formula & symmetry & case & method & remark & result \\
\hline
bixbyite diindium trioxide & Ia-3, cubic & Ti incorporated on the In sublattice, Wyckoff 24d, CN = 6 (O), d_avg = 2.19 Å & HSE & this charge state isn't settled & minimum Ti–O interatomic distance in charge state +1 1.94 angstrom; displacement of Ti from the lattice site in charge state +1 0.02 angstrom \\
α-aluminum(III) oxide & R-3c, rhombohedral & interstitial Ti atom & DD-RSH-CAM & - & minimum Ti–O interatomic distance in charge state +2 2.01 angstrom; minimum Ti–O interatomic distance in charge state +1 2.07 angstrom; minimum Ti–O interatomic distance in charge state 0 2.14 angstrom \\
B-Nb2O5 & C2/c & interstitial Ti & DD-RSH-CAM & this charge state isn't settled & minimum Ti–O interatomic distance in charge state +4 1.83 angstrom; minimum Ti–O interatomic distance in charge state +3 1.93 angstrom; minimum Ti–O interatomic distance in charge state +2 1.94 angstrom \\
LiNbO3-type lithium metatantalate & - & Ti incorporated on the Li sublattice & HSE & - & minimum Ti–O interatomic distance in charge state +3 1.89 angstrom; displacement of Ti from the lattice site in charge state +3 0.13 angstrom; minimum Ti–O interatomic distance in charge state +2 2.02 angstrom; displacement of Ti from the lattice site in charge state +2 0.18 angstrom; minimum Ti–O interatomic distance in charge state +1 2.08 angstrom; displacement of Ti from the lattice site in charge state +1 0.24 angstrom \\
alpha-Ga2O3 & R-3c & Ti on Ga's site & r²SCAN & this charge state isn't settled & minimum Ti–O interatomic distance in charge state 0 1.92 angstrom; displacement of Ti from the lattice site in charge state 0 0.04 angstrom \\
alpha-tellurium(IV) oxide & P41212, tetragonal & Ti incorporated on the Te sublattice & r²SCAN & this charge state isn't settled & minimum Ti–O interatomic distance in charge state +3 1.72 angstrom; displacement of Ti from the lattice site in charge state +3 0.90 angstrom; minimum Ti–O interatomic distance in charge state 0 1.76 angstrom; displacement of Ti from the lattice site in charge state 0 0.26 angstrom; minimum Ti–O interatomic distance in charge state -2 1.81 angstrom; displacement of Ti from the lattice site in charge state -2 0.42 angstrom \\
rock-salt magnesium monoxide & - & Ti incorporated on the Mg sublattice & HSE & - & minimum Ti–O interatomic distance in charge state +2 1.98 angstrom; displacement of Ti from the lattice site in charge state +2 0.00 angstrom; minimum Ti–O interatomic distance in charge state +1 2.01 angstrom; displacement of Ti from the lattice site in charge state +1 0.00 angstrom; minimum Ti–O interatomic distance in charge state 0 2.15 angstrom; displacement of Ti from the lattice site in charge state 0 0.00 angstrom \\
orthorhombic ordered Hf0.5Zr0.5O2 & Cmmm, orthorhombic & Ti incorporated on the Zr sublattice & HSE & - & minimum Ti–O interatomic distance in charge state +2 1.83 angstrom; displacement of Ti from the lattice site in charge state +2 0.32 angstrom; minimum Ti–O interatomic distance in charge state -1 2.03 angstrom; displacement of Ti from the lattice site in charge state -1 0.02 angstrom; minimum Ti–O interatomic distance in charge state -2 2.16 angstrom; displacement of Ti from the lattice site in charge state -2 0.00 angstrom \\
sinoite (disilicon dinitride oxide) & - & Ti incorporated on the Si sublattice & r²SCAN & - & minimum Ti–O interatomic distance in charge state 0 1.80 angstrom; displacement of Ti from the lattice site in charge state 0 0.10 angstrom; minimum Ti–O interatomic distance in charge state -1 1.85 angstrom; displacement of Ti from the lattice site in charge state -1 0.20 angstrom; minimum Ti–O interatomic distance in charge state -2 1.83 angstrom; displacement of Ti from the lattice site in charge state -2 0.50 angstrom \\
tetragonal tin(II) oxide & - & Ti incorporated on the Sn sublattice & HSE & this charge state isn't settled & minimum Ti–O interatomic distance in charge state +1 1.94 angstrom; displacement of Ti from the lattice site in charge state +1 0.51 angstrom \\
ferroelectric lithium metaniobate & - & interstitial Ti atom & r²SCAN & this charge state isn't settled & minimum Ti–O interatomic distance in charge state +3 1.93 angstrom; minimum Ti–O interatomic distance in charge state +2 1.99 angstrom \\
polar orthorhombic zirconium(IV) oxide & - & interstitial Ti atom & HSE & - & minimum Ti–O interatomic distance in charge state +4 1.88 angstrom; minimum Ti–O interatomic distance in charge state +3 1.91 angstrom; minimum Ti–O interatomic distance in charge state +2 1.93 angstrom; minimum Ti–O interatomic distance in charge state +1 1.95 angstrom; minimum Ti–O interatomic distance in charge state 0 2.03 angstrom \\
monoclinic HfO2 & P21/c & interstitial Ti & DD-RSH-CAM & - & minimum Ti–O interatomic distance in charge state -2 2.06 angstrom \\
C-type yttrium sesquioxide & - & interstitial Ti atom & HSE & this charge state isn't settled & minimum Ti–O interatomic distance in charge state +4 1.80 angstrom; minimum Ti–O interatomic distance in charge state +3 1.99 angstrom; minimum Ti–O interatomic distance in charge state +2 2.18 angstrom; minimum Ti–O interatomic distance in charge state +1 2.26 angstrom; minimum Ti–O interatomic distance in charge state -1 2.21 angstrom \\
ZrSiO4 & I41/amd & Ti on Zr's site & HSE & this charge state isn't settled & minimum Ti–O interatomic distance in charge state +2 1.89 angstrom; displacement of Ti from the lattice site in charge state +2 0.32 angstrom; minimum Ti–O interatomic distance in charge state -1 2.14 angstrom; displacement of Ti from the lattice site in charge state -1 0.00 angstrom; minimum Ti–O interatomic distance in charge state -2 2.12 angstrom; displacement of Ti from the lattice site in charge state -2 0.16 angstrom \\
rhombohedral lanthanum aluminium oxide & - & interstitial Ti atom & HSE & the guest may have taken a host atom's site & minimum Ti–O interatomic distance in charge state +4 1.79 angstrom \\
ceria (CeO2) & Fm-3m & Ti on Ce's site & DD-RSH-CAM & - & minimum Ti–O interatomic distance in charge state 0 1.87 angstrom; displacement of Ti from the lattice site in charge state 0 0.00 angstrom \\